Computed values

When InAlP2:Sn (P-4m2, 12.5% of Al sites, [Sn] = 1.4×10²¹ cm⁻³) (ordered alloy, periodic array of neutral dopants, at the undoped r2SCAN lattice, no spin-orbit coupling) is calculated with LAK on r2SCAN geometries (remark: not checked against measurements), the Sn contribution to the conduction band minimum is 5.7 % and the conduction-band-edge spin splitting ΔE_c (minority − majority) is 0.028 eV.